Rb2Co(SeO4)2·6H2O Tutton's salt | r2SCAN+U | site moments (Co) 2.64 μB
cubic MnGaCr4S8 in No. 216 | r²SCAN | site moments (Mn) -4.01 μB | site moments (Cr) 2.81 μB
Fe3Co in Pmma | r²SCAN | site moments (Co) 1.98 μB
tetragonal Cr3Fe2N in No. 92 | r²SCAN | site moments (Fe) 2.55 μB | site moments (N) 0.10 μB